## the aqueous cleavage of the Si-N bond of Si(NH2)-NH at a corner of the cage Si4(NH)6, whose other corners bear H (a cluster model of silicon nitride) by water, 3 further explicit waters, in pure water, associative path
PBE0-D3(BJ)/SMD//B3LYP-D4 results
remark: this method missed its lab check; the change with temperature is unreliable; ωB97M-V's Si-N barriers are far below those from measured etch rates
decadic logarithm of the Eyring–Polanyi rate per bond in s⁻¹ at 80 °C in neat water: 0.6
decadic logarithm of the Eyring–Polanyi rate per bond in s⁻¹ at 160 °C in neat water: 1.3

## Y-O bond breaking by HF$_{2}$⁻(aq) in Y$_{2}$O$_{3}$ modeled as an Y(OH)$_{2}$(H$_{2}$O)-OY(OH)$_{2}$(H$_{2}$O) cluster, microsolvated by 3 extra waters, 1 mol/L etchant, metal binds the entering ligand first
LC-ωPBE-D3(BJ)/SMD//B3LYP-D4 results
remark: this method missed its lab check; the change with temperature is unreliable; the metal has fewer neighbors than in many solids, so may react far more easily than its film; the metal may hold too few waters; ωB97M-V's barriers on metals are below measured ones; forms with a further bridge, which can be much lower, were left out
log10 of the Eyring rate constant per bond (s⁻¹) at 80 °C and 1 M etchant: 6.7

## splitting of the silicon–hydrogen bond of SiH$_{2}$(GeH$_{3}$)–H (a cluster mimicking SiGe) by the HF$_{2}$⁻ anion in water, 3 additional explicit water molecules, 1 M etchant, associative mechanism
DLPNO-CCSD(T)/CBS//B3LYP-D4 plus ωB97M-V/SMD solvation results
remark: this method missed its lab check; the change with temperature is unreliable
log10 of the Eyring rate constant per bond (s⁻¹) at 80 °C and 1 M etchant: -0.4

## the aqueous cleavage of the Si-N bond of Si(NH2)(OH)2-NH2 (a cluster model of silicon nitride) by HF with H3O⁺, 3 further explicit waters, etchant at 1 mol/L, its parts already together, associative path
PBE0-D3(BJ)/SMD//B3LYP-D4 results
remark: this method missed its lab check; the change with temperature is unreliable; ωB97M-V's Si-N barriers are far below those from measured etch rates
log10 of the Eyring rate constant per bond (s⁻¹) at 80 °C and 1 M preassociated etchant: 5.8